Calculated properties

compound & system & functional & remark & formation energy relative to monoclinic P21/c bulk and gas-phase H₂O at 0 K [meV per cation] \\
\hline
freestanding (010)-oriented Hf₀.₅Zr₀.₅O₂ thin film 4 cation layers thick, cut from the ferroelectric orthorhombic Pca2_1 phase & polar axis along c, alternating Hf and Zr planes, 2 H₂O adsorbed per 27 Å² surface cell on each side & one-shot HSE06 on r²SCAN+rVV10 orbitals and geometries & not checked against measurements & 39.6 \\